Computed values

## MgO (Fm-3m), Al on Mg's site next to interstitial H, charge +1, spin 1/2, about Cs symmetry, nucleus: Mg with 1 H at 1.84 Å and 6 O at 2.03 to 2.43 Å, 1.84 Å from the atom with the most spin
HSE06 results
remark: this charge is never the stable one
e²qQ/h for ²⁵Mg: 3.87 MHz
EFG asymmetry parameter η: 0.38
site spin magnetisation (Voronoi-cell integration): 0.002 electrons
p contribution to the site's PAW-sphere spin magnetisation: 0.002 electrons
d contribution to the site's PAW-sphere spin magnetisation: 0.003 electrons

## ZB GaAs, (Mg(Ga)–Hᵢ) defect complex, charge -1, spin 1/2, about Cs symmetry, nucleus: Mg with 1 H at 2.08 Å and 4 As at 2.53 to 2.58 Å, part of the defect, 2.08 Å from the atom with the most spin
HSE06 results
remark: this charge is never the stable one; not fully relaxed
e²qQ/h for ²⁵Mg: 4.38 MHz
EFG asymmetry parameter η: 0.16
site spin magnetisation (Voronoi-cell integration): 0.030 electrons
atomic s spin population ρs (PAW sphere): 0.001 electrons
d contribution to the site's PAW-sphere spin magnetisation: 0.003 electrons